Simulation summary

| Compound | Space group | Case | Functional | Result |
|---|---|---|---|---|
| Ta7Ir6 | R-3m | - | PET-OMat-S (machine-learned potential) | energy of formation -0.5 eV/atom |
| Ca2Pt3Cu | R-3m | - | DFT (PBEsol) | volume 18 Å³/atom |
| Cs2BeO2(010) surface | C2/m | t_film = 5.9 Å | DFT (r2SCAN) | surface energy 0.2 J/m2 |
| ScTiP(001) surface | P4/nmm | t_film = 14.1 Å | rev-vdW-DF2 | work function 2.8 eV |
| Sr2Pd3CuZn4 | P-4m2 | aluminum substituting for zinc (site 1 of 3), 12.5% Al doping | DFT (PBEsol) | density of states within about 0.4 eV of the Fermi level 0.437 states/eV per atom |
| Cu4Zn2Si2S6TeSe | Pm | - | SevenNet-0 (machine-learned potential) | bulk modulus 65 GPa |
| Au6Ag5Sn(010) surface | C2/m | t_film = 8.7 Å | DFT (r2SCAN) | computed band gap 0.0 eV |
| Ba2LaHfO6 | C2/m | - | TM | density of states within about 0.4 eV of the Fermi level 0.915 states/eV per atom |